an additional tungsten atom in the amorphous HfAl2O5 matrix (q = +2, average of the lowest-energy sites of the cells) was studied in r2SCAN (remark: this method missed its lab check; a learned potential made the glass), where its NN distance around W equals 2.02 Å.
an excess W atom dissolved in P-doped SiO2 glass with P:Si of 1:8 (q = +3, average of the lowest-energy sites of the cells) was studied in r2SCAN (remark: this method missed its lab check; the glass is a bond-switching model), where its NN distance around W equals 1.87 Å.